Relaxed structures from a DFT study of these cases:
- the reaction Sn* + NMe3(g) → Sn(NMe3)* at a top Sn atom (originally bonded to 6 F) on SnF4(001)
- the reaction Sn(NMe3)* + 4 F* → Sn vacancy + SnF4(NMe3)(g) at a top Sn atom (originally bonded to 6 F) on SnF4(001)
- the reaction Sn* + 4 F* → Sn vacancy + SnF4(g) at a top Sn atom (originally bonded to 6 F) on SnF4(001)
- the reaction Sn* + 4 F* + NMe3(g) → Sn vacancy + SnF4(NMe3)(g) at a top Sn atom (originally bonded to 6 F) on SnF4(001)
- the etch reaction SnF4(s) + NMe3(g) → SnF4(NMe3)(g) of bulk SnF4 (I4/mmm)
- a top Sn atom (originally bonded to 6 F) carrying 1 NMe3 on SnF4(001)

They can include metastable forms and reference structures, such as a clean host or a free molecule. Learned potentials proposed many of the starting structures, and made any amorphous part.

A slab (C3F120H9NSn30), relaxed in r2SCAN+rVV10 with the first 40 atoms held:
163
Lattice="12.8433 0 0 0.0001 12.8432 0 0 0 30" pbc="T T F"
F 6.421 -0.001 6
F 2.568 1.284 6
F 11.558 2.568 6
F 7.705 3.852 6
F 3.853 5.136 6
F 0 6.421 6
F 8.99 7.705 6
F 5.137 8.99 6
F 1.284 10.274 6
F 10.274 11.558 6
Sn 6.421 -0.001 7.871
F 4.495 0.642 7.851
F 10.916 0.641 7.852
Sn 2.568 1.284 7.872
F 0.641 1.926 7.852
F 7.064 1.926 7.851
Sn 11.558 2.568 7.872
F 3.21 3.21 7.852
F 9.632 3.211 7.852
Sn 7.705 3.852 7.872
F 5.779 4.495 7.852
F 12.201 4.494 7.852
Sn 3.852 5.137 7.872
F 1.926 5.779 7.852
F 8.348 5.779 7.852
Sn -0.001 6.421 7.871
F 4.495 7.063 7.851
F 10.916 7.063 7.852
Sn 8.99 7.705 7.872
F 0.642 8.347 7.852
F 7.063 8.348 7.852
Sn 5.137 8.989 7.872
F 3.21 9.632 7.852
F 9.633 9.632 7.852
Sn 1.284 10.274 7.872
F 5.779 10.916 7.852
F 12.201 10.916 7.852
Sn 10.274 11.558 7.872
F 1.927 12.2 7.852
F 8.348 12.2 7.852
F 6.421 0.002 9.76
F 2.572 1.285 9.762
F 8.98 1.286 9.819
F 5.149 2.571 9.813
F 11.554 2.568 9.762
F 1.273 3.86 9.81
F 7.705 3.85 9.761
F 3.857 5.139 9.761
F 10.27 5.133 9.822
F 6.424 6.414 9.817
F 12.841 6.421 9.761
F 2.567 7.702 9.816
F 8.988 7.699 9.762
F 5.139 8.994 9.762
F 11.559 8.989 9.815
F 1.284 10.273 9.761
F 7.706 10.279 9.813
F 3.856 11.562 9.809
F 10.27 11.556 9.762
F 0.008 12.839 9.804
Sn 12.842 -0.001 11.694
F 4.519 0.636 11.712
F 10.919 0.633 11.675
Sn 8.99 1.281 11.708
F 0.638 1.927 11.703
F 7.06 1.92 11.727
Sn 5.136 2.571 11.702
F 3.209 3.226 11.669
F 9.61 3.215 11.726
Sn 1.285 3.854 11.7
F 5.805 4.49 11.728
F 12.202 4.49 11.71
Sn 10.275 5.134 11.712
F 8.336 5.742 11.734
F 1.928 5.783 11.717
Sn 6.422 6.423 11.707
F 4.497 7.073 11.703
F 10.916 7.061 11.704
Sn 2.57 7.708 11.706
F 0.642 8.344 11.708
F 7.066 8.348 11.689
Sn 11.558 8.987 11.705
F 3.213 9.635 11.692
F 9.628 9.617 11.705
Sn 7.706 10.273 11.703
F 12.199 10.913 11.704
F 5.791 10.954 11.721
Sn 3.852 11.561 11.699
F 1.926 12.206 11.698
F 8.321 12.206 11.719
F 9.076 1.237 13.59
F 2.576 1.283 13.63
F 5.036 2.6 13.582
F 1.307 3.848 13.59
F 10.286 5.137 13.598
F 6.426 6.459 13.594
F 2.575 7.737 13.596
F 11.565 8.976 13.595
F 5.148 9.058 13.642
F 7.692 10.253 13.591
F 10.228 11.499 13.639
F 3.846 11.559 13.586
F 12.828 12.834 13.584
F 11.547 2.565 13.672
F 3.9 5.203 13.677
F 0.007 6.405 13.679
F 8.985 7.645 13.674
F 1.289 10.288 13.652
F 6.501 0.26 13.897
F 7.616 3.56 13.862
F 10.867 0.585 15.55
Sn 2.581 1.324 15.515
Sn 5.18 9.116 15.526
Sn 1.27 10.295 15.538
Sn 10.211 11.48 15.525
F 0.636 1.922 15.558
Sn 11.518 2.536 15.56
F 3.252 3.251 15.553
F 12.291 4.441 15.635
Sn 3.931 5.204 15.565
F 8.322 5.642 15.61
F 1.974 5.806 15.58
Sn 0.026 6.394 15.566
F 10.917 6.985 15.618
F 4.467 7.192 15.631
Sn 8.956 7.555 15.56
F 0.652 8.351 15.581
F 7.067 8.362 15.586
F 9.663 9.514 15.606
F 3.234 9.728 15.599
F 12.168 10.888 15.566
F 5.81 11.052 15.648
F 1.842 12.254 15.602
F 4.384 0.399 15.665
F 9.719 3.439 15.662
Sn 7.632 3.601 15.749
F 5.892 4.773 15.659
F 8.239 11.91 15.679
Sn 6.491 0.266 15.785
F 8.144 1.525 16.033
F 5.96 2.289 15.995
F 2.572 1.396 17.404
F 11.547 2.429 17.436
F 3.863 5.147 17.442
F 0.044 6.433 17.442
F 8.927 7.635 17.438
F 5.202 9.152 17.418
F 1.295 10.298 17.418
F 10.287 11.527 17.412
F 7.706 3.829 17.617
H 4.688 11.424 17.812
H 7.062 10.765 17.851
N 6.337 12.759 17.947
H 4.248 0.29 18.12
H 8.313 12.001 18.169
C 4.955 12.338 18.334
H 7.681 1.486 18.445
H 5.966 1.955 18.417
C 7.293 11.691 18.37
C 6.67 1.172 18.685
H 7.158 11.544 19.442
H 4.971 12.141 19.407
H 6.593 0.954 19.751

A slab (C3F120H9NSn30), relaxed in r2SCAN+rVV10 with the first 40 atoms held:
163
Lattice="12.8433 0 0 0.0001 12.8432 0 0 0 30" pbc="T T F"
F 6.421 -0.001 6
F 2.568 1.284 6
F 11.558 2.568 6
F 7.705 3.852 6
F 3.853 5.136 6
F 0 6.421 6
F 8.99 7.705 6
F 5.137 8.99 6
F 1.284 10.274 6
F 10.274 11.558 6
Sn 6.421 -0.001 7.871
F 4.495 0.642 7.851
F 10.916 0.641 7.852
Sn 2.568 1.284 7.872
F 0.641 1.926 7.852
F 7.064 1.926 7.851
Sn 11.558 2.568 7.872
F 3.21 3.21 7.852
F 9.632 3.211 7.852
Sn 7.705 3.852 7.872
F 5.779 4.495 7.852
F 12.201 4.494 7.852
Sn 3.852 5.137 7.872
F 1.926 5.779 7.852
F 8.348 5.779 7.852
Sn -0.001 6.421 7.871
F 4.495 7.063 7.851
F 10.916 7.063 7.852
Sn 8.99 7.705 7.872
F 0.642 8.347 7.852
F 7.063 8.348 7.852
Sn 5.137 8.989 7.872
F 3.21 9.632 7.852
F 9.633 9.632 7.852
Sn 1.284 10.274 7.872
F 5.779 10.916 7.852
F 12.201 10.916 7.852
Sn 10.274 11.558 7.872
F 1.927 12.2 7.852
F 8.348 12.2 7.852
F 2.569 1.289 9.762
F 8.993 1.287 9.812
F 5.133 2.575 9.811
F 11.56 2.568 9.762
F 1.286 3.859 9.817
F 7.701 3.851 9.761
F 3.851 5.139 9.761
F 10.289 5.133 9.814
F 0.004 6.423 9.761
F 6.41 6.423 9.806
F 2.577 7.705 9.817
F 8.986 7.704 9.761
F 5.137 8.987 9.761
F 11.549 8.993 9.817
F 1.287 10.275 9.761
F 7.702 10.27 9.818
F 3.854 11.552 9.82
F 10.273 11.559 9.761
F 0 12.84 9.812
F 6.42 12.838 9.761
Sn 0.001 0.002 11.702
F 4.5 0.64 11.685
F 10.916 0.641 11.706
Sn 8.988 1.282 11.703
F 0.639 1.928 11.692
F 7.06 1.913 11.7
Sn 5.136 2.567 11.701
F 3.222 3.249 11.726
F 9.626 3.208 11.711
Sn 1.283 3.856 11.707
F 5.756 4.498 11.717
F 12.202 4.508 11.714
Sn 10.273 5.137 11.705
F 1.941 5.776 11.728
F 8.35 5.767 11.667
Sn 6.422 6.419 11.695
F 4.495 7.059 11.721
F 10.92 7.063 11.72
Sn 2.568 7.708 11.706
F 0.639 8.358 11.681
F 7.046 8.353 11.719
Sn 11.56 8.99 11.707
F 3.234 9.63 11.723
F 9.632 9.623 11.707
Sn 7.707 10.272 11.708
F 5.771 10.884 11.733
F 12.206 10.92 11.712
Sn 3.854 11.56 11.71
F 1.927 12.205 11.707
F 8.341 12.201 11.693
F 12.837 0.021 13.593
F 2.571 1.325 13.625
F 8.984 1.257 13.593
F 5.127 2.527 13.587
F 1.266 3.834 13.593
F 10.242 5.128 13.594
F 6.526 6.378 13.574
F 2.481 7.753 13.586
F 11.576 9.012 13.597
F 7.725 10.29 13.594
F 10.26 11.547 13.645
F 3.873 11.597 13.598
F 11.546 2.591 13.657
F 7.641 3.775 13.672
F 0.008 6.437 13.709
F 8.993 7.7 13.679
F 1.341 10.331 13.688
F 6.419 12.79 13.695
F 5.063 8.743 13.834
F 3.933 5.393 13.871
F 10.902 0.643 15.547
Sn 2.574 1.443 15.508
Sn 11.515 2.604 15.543
Sn 10.321 11.534 15.528
F 4.504 0.687 15.612
F 0.622 1.997 15.601
F 9.564 3.171 15.56
F 3.22 3.333 15.562
Sn 7.615 3.795 15.557
F 12.084 4.546 15.637
F 8.304 5.727 15.593
Sn 0.031 6.456 15.598
F 10.914 7.077 15.587
Sn 8.961 7.675 15.567
F 0.695 8.405 15.611
F 7.159 8.577 15.639
F 9.709 9.606 15.628
Sn 1.39 10.339 15.575
F 5.785 10.776 15.631
F 12.259 10.948 15.586
F 1.929 12.33 15.604
Sn 6.364 12.684 15.577
F 7.104 1.766 15.678
F 5.656 4.15 15.687
F 1.808 5.513 15.688
Sn 5.056 8.642 15.721
F 3.355 9.909 15.683
F 8.338 12.142 15.668
Sn 3.908 5.375 15.763
F 5.589 6.639 15.938
F 3.395 7.416 15.966
F 2.628 1.413 17.399
F 11.476 2.528 17.42
F 7.715 3.768 17.442
F 8.976 7.649 17.446
F 10.305 11.598 17.414
F 12.815 6.527 17.472
F 1.335 10.38 17.454
F 3.859 5.075 17.615
F 5.205 8.975 17.575
H 4.727 11.09 17.773
N 6.199 12.627 17.768
H 5.599 1.814 17.932
H 7.144 10.731 17.896
H 4.075 12.763 17.853
H 7.346 1.536 18.148
H 8.24 12.127 18.121
C 4.861 12.089 18.174
C 7.252 11.726 18.326
C 6.352 1.148 18.35
H 4.859 12.035 19.264
H 6.199 1.069 19.428
H 7.096 11.667 19.404

A slab (C3F120H9NSn30), relaxed in r2SCAN+rVV10 with the first 40 atoms held:
163
Lattice="12.8433 0 0 0.0001 12.8432 0 0 0 30" pbc="T T F"
F 6.421 -0.001 6
F 2.568 1.284 6
F 11.558 2.568 6
F 7.705 3.852 6
F 3.853 5.136 6
F 0 6.421 6
F 8.99 7.705 6
F 5.137 8.99 6
F 1.284 10.274 6
F 10.274 11.558 6
Sn 6.421 -0.001 7.871
F 4.495 0.642 7.851
F 10.916 0.641 7.852
Sn 2.568 1.284 7.872
F 0.641 1.926 7.852
F 7.064 1.926 7.851
Sn 11.558 2.568 7.872
F 3.21 3.21 7.852
F 9.632 3.211 7.852
Sn 7.705 3.852 7.872
F 5.779 4.495 7.852
F 12.201 4.494 7.852
Sn 3.852 5.137 7.872
F 1.926 5.779 7.852
F 8.348 5.779 7.852
Sn -0.001 6.421 7.871
F 4.495 7.063 7.851
F 10.916 7.063 7.852
Sn 8.99 7.705 7.872
F 0.642 8.347 7.852
F 7.063 8.348 7.852
Sn 5.137 8.989 7.872
F 3.21 9.632 7.852
F 9.633 9.632 7.852
Sn 1.284 10.274 7.872
F 5.779 10.916 7.852
F 12.201 10.916 7.852
Sn 10.274 11.558 7.872
F 1.927 12.2 7.852
F 8.348 12.2 7.852
F 6.423 0 9.76
F 2.573 1.281 9.762
F 8.993 1.272 9.816
F 5.141 2.564 9.81
F 11.561 2.564 9.762
F 7.707 3.848 9.762
F 1.281 3.854 9.816
F 3.851 5.136 9.761
F 10.282 5.146 9.811
F 0 6.422 9.761
F 6.418 6.412 9.803
F 2.567 7.705 9.815
F 8.99 7.71 9.761
F 5.135 8.994 9.762
F 11.556 8.994 9.821
F 1.277 10.276 9.762
F 7.708 10.284 9.816
F 3.857 11.558 9.814
F 10.272 11.558 9.761
F 12.836 12.84 9.818
F 4.533 0.63 11.722
F 10.912 0.616 11.729
Sn 8.993 1.284 11.705
F 0.652 1.924 11.704
F 7.058 1.901 11.714
Sn 5.14 2.568 11.7
F 3.214 3.208 11.693
F 9.647 3.211 11.671
Sn 1.287 3.851 11.706
F 5.785 4.494 11.698
F 12.205 4.492 11.717
Sn 10.276 5.136 11.701
F 1.922 5.779 11.708
F 8.349 5.782 11.703
Sn 6.421 6.422 11.693
F 4.492 7.064 11.703
F 10.912 7.062 11.709
Sn 2.566 7.706 11.705
F 0.64 8.349 11.704
F 7.055 8.345 11.673
Sn 11.556 8.989 11.711
F 3.196 9.636 11.704
F 9.637 9.654 11.723
Sn 7.704 10.274 11.706
F 5.785 10.944 11.718
F 12.164 10.928 11.735
Sn 3.852 11.558 11.703
F 1.927 12.198 11.689
F 8.342 12.203 11.727
Sn 0.002 12.842 11.708
F 2.637 1.272 13.643
F 9.022 1.383 13.586
F 5.138 2.575 13.587
F 1.315 3.846 13.596
F 7.705 3.843 13.632
F 10.27 5.115 13.59
F 6.413 6.437 13.583
F 2.555 7.699 13.594
F 5.078 9.036 13.637
F 11.559 8.977 13.597
F 7.659 10.186 13.587
F 3.833 11.572 13.591
F 0.038 12.838 13.595
F 11.624 2.522 13.679
F 3.866 5.133 13.651
F 12.826 6.414 13.678
F 8.987 7.718 13.671
F 1.225 10.281 13.675
F 9.984 11.649 13.863
F 6.682 12.765 13.898
Sn 2.695 1.243 15.528
Sn 7.745 3.84 15.518
Sn 3.873 5.152 15.538
F 7.007 8.397 15.548
Sn 5.059 9.052 15.523
F 0.769 1.952 15.631
Sn 11.625 2.491 15.567
F 3.304 3.19 15.596
F 9.672 3.169 15.558
F 12.228 4.447 15.579
F 5.831 4.579 15.6
F 1.929 5.771 15.581
F 8.344 5.786 15.556
Sn 12.815 6.396 15.566
F 10.862 6.972 15.634
F 4.466 7.097 15.566
Sn 8.958 7.746 15.559
F 0.563 8.348 15.617
F 3.093 9.6 15.604
Sn 1.134 10.309 15.56
F 12.066 10.944 15.611
F 1.944 12.198 15.59
F 11.191 0.531 15.661
F 4.633 0.616 15.651
F 6.821 2.036 15.67
F 9.865 9.543 15.66
F 5.488 11.025 15.677
Sn 10.022 11.631 15.75
Sn 6.687 12.771 15.787
F 8.707 0.46 16.009
F 7.949 11.116 16.02
F 2.734 1.227 17.42
F 11.574 2.562 17.444
F 7.814 3.859 17.406
F 3.876 5.127 17.417
F 0.01 6.377 17.441
F 8.849 7.72 17.434
F 5.109 8.981 17.411
F 1.212 10.335 17.438
F 10.25 11.553 17.617
H 5.076 1.769 17.822
H 4.305 12.272 17.848
N 6.332 0.059 17.949
H 6.799 2.126 18.144
H 5.483 10.96 18.152
C 5.972 1.454 18.348
H 8.385 0.326 18.43
H 7.833 11.479 18.436
C 5.22 11.992 18.361
C 7.568 12.502 18.687
H 5.768 1.438 19.42
H 5.082 12.124 19.435
H 7.35 12.576 19.753

A molecule (C3F4H9NSn), relaxed in r2SCAN+rVV10:
18
C3F4H9NSn
Sn -0.833 -0.772 -1.576
F 0.339 0.417 -2.528
F -1.648 -1.527 -3.12
F -0.126 -2.423 -0.892
F -2.452 -0.071 -0.815
N 0.137 0.127 0.258
C 1.593 -0.135 0.214
C -0.449 -0.493 1.468
C -0.111 1.586 0.271
H 2.066 0.296 1.101
H 1.759 -1.21 0.194
H 2.007 0.319 -0.683
H 0.016 -0.061 2.359
H -1.519 -0.302 1.482
H -0.266 -1.565 1.441
H 0.357 2.025 1.157
H -1.184 1.763 0.295
H 0.315 2.026 -0.627
